At the r2SCAN+U level, CrO8P2Sn (P2_1/m, #11) shows a paramagnetic Curie temperature θ_p of -7.4 K.

At the DFT (r2SCAN) level, MgNb3Se6 (P6322) shows a mean atomic volume of 21.5 Å3/atom.

According to DFT (r2SCAN), Li3S6V2Zr (C2/m, #12) has a shortest V–S distance of 2.44 angstrom, a shortest Li–S distance of 2.54 angstrom and a shortest Zr–S distance of 2.54 angstrom.

At the DFT (r2SCAN) level, CaSr3Zn (C2/m, #12) shows a formation energy of -0.05 eV/atom.

According to DFT (r2SCAN), CsO12P4Pr (P2_1, #4) has a stiffness coefficient c46 of 4.3 GPa.

At the DFT (r2SCAN) level, CoHf2In (C2/m, #12) shows a CIE L* of 76, a CIELAB red-green coordinate a* of 2, a CIELAB b* of 3 and a C*_ab of 3.

According to DFT (r2SCAN), Sc2ZrCuO (P4/mmm) has an O 2p electron count per atom (filled states) of 4.9 and an occupied O 2p band center relative to the Fermi level of -7.36 eV.

According to DFT (r2SCAN), BaFeIrAs2 (I-4m2) has a plasma energy ħω_p of 1.98 eV, an rms Fermi velocity ⟨v_F²⟩^(1/2) of 2.28 ×10⁵ m/s, a bulk resistivity × electron mean free path of 31.7 ×10⁻¹⁶ Ω m², a lowest free-carrier plasma energy of 1.98 eV, a maximum plasma frequency of 1.99 eV and a figure of merit ρλ along the optimal transport axis of 31.3 ×10⁻¹⁶ Ω m².

At the r2SCAN+rVV10 shifted to the HSE06 gap level, CrNaP2Se6 (C2, #5) shows a refractive index at 589 nm normal to the ab plane of 2.75, an index of refraction along a at a wavelength of 589 nm of 3.23 and a n_b(589 nm) of 3.26.

According to DFT (r2SCAN), WCr2Rh9 (R3m) has a N(E_F) with SOC of 0.87 per eV per atom and a cohesive energy E_c including the spin-orbit interaction of 5.33 eV/atom.

At the r2SCAN shifted to the HSE06 gap + SOC level, Rb5NpO6 (C2/m) shows a RI (long-wavelength limit) of 1.79, an ion-clamped dielectric constant of 3.20, an index of refraction n for 589 nm light of 1.83, an optical anisotropy Δn in the long-wavelength limit of 0.016, a birefringence (λ = 589 nm) of 0.018 and an Abbe no. of 22.

According to r2SCAN+rVV10, Ta2Se3 (C2/m) has a g(E_F) of 0.16 per eV per atom.

According to r2SCAN+rVV10, La2Te5Zr (Pnma, #62) has a shortest Zr–Te distance of 2.90 angstrom and a shortest La–Te distance of 3.25 angstrom.

At the DFT (r2SCAN) level, Ga2MnS4 (I-4, #82) shows a magnetization M of 0.00 μB per atom.

According to DFT (r2SCAN), CuZn5 (P-62m, #189) has a ρ × λ (worst axis) of 12.5 ×10⁻¹⁶ Ω m².

At the DFT (r2SCAN) level, Fe8Hf3Ti (R3m, #160) shows a shear modulus of elasticity of 95.0 GPa, a modulus of elasticity in tension of 236 GPa, a Poisson ratio of 0.24, a crystallographic density D_x of 10 g cm⁻³, a bulk modulus under hydrostatic loading of 152 GPa and an elastic anisotropy (universal index) of 0.13.

According to r2SCAN shifted to the HSE06 gap, Ir2Sb2TiZr (Pm, #6) has a calculated onset–gap separation (E_onset − E_gap) of 0.62 eV, a photon energy at which the direct absorption coefficient reaches 10 μm⁻¹ of 2.68 eV, a direct contribution to the absorption coefficient at 589 nm of 0.021 per μm and an ideal PCE at 0.5 μm absorber thickness (direct transitions only) of 11.1 %.

According to r2SCAN+rVV10, C10H8Br2CdCl2N2 (P2_1/c, #14) has a conduction-band effective mass of 5.10 m₀.

At the r2SCAN+rVV10 level, CaLa2In3Te6 (C2/m) shows a PDOS(E_F) of calcium 3d orbitals per eV per atom of Ca of 0.18, a PDOS(E_F) of lanthanum 5d orbitals per eV per atom of La of 0.28, a PDOS(E_F) of lanthanum 4f orbitals per eV per atom of La of 0.054, a PDOS(E_F) of indium 5s orbitals per eV per atom of In of 0.56, a PDOS(E_F) of indium 5p orbitals per eV per atom of In of 0.022 and a PDOS(E_F) of tellurium 5s orbitals per eV per atom of Te of 0.017.

At the r2SCAN+rVV10 level, PtSe6V2 (C2/m, #12) shows a formation energy of -0.63 eV/atom.

At the DFT (r2SCAN) level, AgF3Zn (Cmcm, #63) shows a shortest Zn–F distance of 1.98 angstrom and a shortest Ag–F distance of 2.28 angstrom.

According to DFT (r2SCAN), U2Np3TaN6 (C2/m) has a formation energy of -1.52 eV/atom.

At the DFT (r2SCAN) level, BaO5Se2 (P2_1/c, #14) shows an electron m* (∥ a) of 0.83 m₀, an electron effective mass perpendicular to the ab plane of 13 m₀ and a m_e*[010] of 32 m₀.

According to DFT (r2SCAN), Pd3Sb4Sr2Ti (P-4m2, #115) has a formation energy of -0.82 eV/atom.

According to r2SCAN+rVV10, K3PaGe2Se6 (C2/m) has a shortest Pa–Se distance of 2.78 angstrom, a shortest Ge–Se distance of 2.85 angstrom and a shortest K–Se distance of 3.26 angstrom.

At the DFT (r2SCAN) level, GdSiTc (P4/nmm, #129) shows a shortest Tc–Si distance of 2.46 angstrom and a shortest Gd–Tc distance of 2.95 angstrom.

At the DFT (r2SCAN) level, HInTh (Cmcm, #63) shows an In 5p electron count per atom (filled states) of 2.1, an occupied In 5p band center relative to the Fermi level of -2.30 eV, a H 1s electron count per atom (filled states) of 1.0 and an occupied H 1s band center relative to the Fermi level of -5.29 eV.

According to DFT (r2SCAN), Au12CuPd3 (P4/mmm, #123) has a mean Pd Bader volume of 15.3 Å3, a mean Cu Bader volume of 11.4 Å3 and a mean Au Bader volume of 17.4 Å3.

At the r2SCAN+U level, alluaudite-type H2Mn3NaO12P3 shows a shear modulus of elasticity of 41.5 GPa, a modulus of elasticity in tension of 109 GPa, a Poisson ratio of 0.31, a crystallographic density D_x of 3.45 g cm⁻³, a bulk modulus under hydrostatic loading of 97.2 GPa and an elastic anisotropy (universal index) of 0.33.

According to DFT (r2SCAN), Ga2TiV (P4/mmm, #123) has a shear modulus of elasticity of 77.4 GPa, a modulus of elasticity in tension of 192 GPa, a Poisson ratio of 0.24, a crystallographic density D_x of 6.67 g cm⁻³, a bulk modulus under hydrostatic loading of 122 GPa and an elastic anisotropy (universal index) of 1.3.

According to DFT (r2SCAN), Ba2Cu5Si4 (C2/m, #12) has a ρ × λ (worst axis) of 36.5 ×10⁻¹⁶ Ω m².

According to DFT (r2SCAN), MgMn3Pt12 (P4/mmm, #123) has a plasma energy ħω_p of 4.95 eV, an rms Fermi velocity ⟨v_F²⟩^(1/2) of 4.39 ×10⁵ m/s, a bulk resistivity × electron mean free path of 9.74 ×10⁻¹⁶ Ω m², a lowest free-carrier plasma energy of 4.53 eV, a maximum plasma frequency of 5.15 eV and a figure of merit ρλ along the optimal transport axis of 9.02 ×10⁻¹⁶ Ω m².